DFT results

[LDA] Ge₃Hf₃N₈ in P6̄: mean electron effective mass = 0.34 m_e
[LDA] Al₄Ga₃As₇ in R3m, [11̄00], [0001] shear strain component = +1.5%: mean electron effective mass = 0.05 m_e
[r²SCAN] NaInTe₂ in I4/mcm, P = 1 GPa: mean electron effective mass = 0.24 m_e
[LDA] WSSe in P3m1: mean electron effective mass = 0.51 m_e
[r²SCAN] GeSi3O8 in Fmm2: mean electron effective mass = 0.62 m_e
[rVV10] SnSc₂Te₄ in R3̄m (remark: doubtful): mean electron effective mass = 1.31 m_e
[GGA-PBEsol] ordered Ta₁.₅Nb₀.₅O₅ in Pm, (001)-plane biaxial strain: -2.4%: mean electron effective mass = 0.58 m_e
[r²SCAN] LiBiTi₂O₆ in R3, (0001)-plane biaxial strain: -1%: mean electron effective mass = 1.65 m_e
[GGA-PBE] Cd₃Sn₃SSe₅ in P3m1: mean electron effective mass = 0.74 m_e
[RPBE] InScO₃ in R32: mean electron effective mass = 0.37 m_e
[GGA-PBEsol] CdZn3Se2Te2 in Pm, +1.2% biaxial strain in the (001) plane: mean electron effective mass = 0.07 m_e
[LDA] ordered Sn₀.₅Ge₀.₅Te, freestanding sheet, in-plane εxx = εyy = +2%: mean electron effective mass = 0.10 m_e
[GLLB-SC] ordered Mg₀.₇₅Cd₀.₂₅O in Pm3̄m, (001)-plane biaxial strain: -2%: mean electron effective mass = 0.32 m_e
[r²SCAN] CuPt-ordered Ga₀.₅Al₀.₅As in R3m, uniaxial strain ∥ [0001]: +0.75%: mean electron effective mass = 0.09 m_e
[GGA-PBEsol] Hf₂ZrGeO₈ in Cmmm: mean electron effective mass = 0.68 m_e
[LDA] ZrSiO₄ (zirconium silicate) in P2₁, with the lattice vectors of ZrTiO₄: mean electron effective mass = 1.11 m_e
[GGA-PBEsol] ordered PbZr₀.₅Ti₀.₅O₃ in R3m: mean electron effective mass = 1.19 m_e
[GGA-PBEsol] Sc4Al3N7 in R3m (remark: doubtful: the gap is so narrow that the bands may be inverted): mean electron effective mass = 0.33 m_e
[LDA] In3GaSe2S2 in P3m1, -1.2% biaxial strain in the (0001) plane: mean electron effective mass = 0.11 m_e
[GGA-PBE] MgZn₅O₆ in P3m1, with the lattice vectors of CdZn₅O₆: mean electron effective mass = 0.16 m_e
[GGA-PBE] ordered Cd₀.₅Zn₀.₅MnTe₂ in R3m (remark: doubtful: the gap is so narrow that the bands may be inverted): mean electron effective mass = 0.80 m_e
[r²SCAN] Ba₃HfSn₂O₉ in Cmmm: mean electron effective mass = 0.31 m_e
[r²SCAN] ordered Cd₀.₅Zn₀.₅S₀.₂₅Se₀.₇₅ in Pm: mean electron effective mass = 0.12 m_e
[r²SCAN] CdV₂O₆ (cadmium metavanadate) in Fm3̄m (remark: doubtful: the gap is so narrow that the bands may be inverted): mean electron effective mass = 0.33 m_e